Computed values

Crystal  Case  Method  Remark  Integrated s spin density within the atom's PAW sphere [electrons]  np↑ − np↓ within the atomic PAW sphere [electrons]  Atomic d spin population ρd within the PAW radius [electrons]
low-density amorphous structure of InGaZnO₄ at 5.53 grams per cubic centimetre  Zn atom (neighbours O at 1.88, 1.89 and 1.95 Å; H at 1.82 Å; nearest metal Ga at 3.09 Å; 1.82 Å from the defect) at interstitial H (charge 0; as H on metal; nearest metals Zn at 1.7 Å, Zn at 1.8 Å, Ga at 3.1 Å, Zn at 3.4 Å and Ga at 3.6 Å)  r2SCAN  a learned potential made the glass; the structure isn't a minimum in HSE06; this form is never the stable one in HSE06  -0.010  0.002  0.045